Calculated properties

Calculations on a surface Ge atom (bonded to 3 Ge, and to C of the adsorbate; 0.4 Å below the adsorbate-free surface's top heavy atom; one of 2 alike) beside the adsorbed product of the step AlMe2* → AlMe* + Me* (earlier: AlMe3 monomer dissociates at its bond to Me) on bare Ge(100) p(2×2) surface with tilted dimers (coverage 0.78 per nm²) with r2SCAN+rVV10 (remark: the product may have lower forms) yield a minimum Ge–Ge bond length of 2.44 Å, a Ge-Ge bond length (max) of 2.51 Å and a Ge–C bond length to the adsorbate of 1.97 Å.